Crystal; Functional; Length of the breaking W-N bond in the transition state [Å]; Magnitude of the imaginary vibrational wavenumber at the saddle point, slab kept rigid [cm^-1]; Total net Bader charge of the adsorbed species in the TS geometry [e]; ΔZPE‡ (forward) [eV]
the reaction W((CH3)3CN)(N(CH3)2)* → W((CH3)3CN)* + N(CH3)2* on W(110); rev-vdW-DF2; 3.02; 199; -0.98; -0.05